We ran HISS on lanthanum on the zirconium site (La_{Zr}) in monoclinic ZrO₂ (M_tot = 3 μ_B at q = +2, M_tot = 2 μ_B at q = +1) (remark: the same atoms are lower as another defect; such values missed their lab check) and found that its effective phonon energy ħΩ in charge state +2, along the +2/+1 configuration coordinate is 34 meV, its reorganisation energy λ for q = +1, starting at the q = +2 equilibrium geometry is 1.48 eV, its Huang–Rhys factor for lattice relaxation after the charge-state change +2 → +1, evaluated in charge state +1 is 37, its effective phonon energy ħΩ in charge state +1, along the +2/+1 configuration coordinate is 36 meV and its luminescence band width at 0 K for capture of an electron by the defect with charge +2 is 0.59 eV.

We ran DD-r2SCAN on scandium on the hafnium site (Sc_{Hf}) in o-HfO₂ (space group Pca2₁, No. 29) (M_tot = 1 μ_B at q = 0, M_tot = 0 μ_B at q = -1) (remark: the same atoms are lower as another defect; such values missed their lab check) and found that its effective phonon energy ħΩ in charge state 0, along the 0/-1 configuration coordinate is 29 meV, its reorganisation energy λ for q = -1, starting at the q = 0 equilibrium geometry is 1.36 eV, its Huang–Rhys factor for lattice relaxation after the charge-state change 0 → -1, evaluated in charge state -1 is 37, its effective phonon energy ħΩ in charge state -1, along the 0/-1 configuration coordinate is 32 meV and its luminescence band width at 0 K for capture of an electron by the defect with charge 0 is 0.55 eV.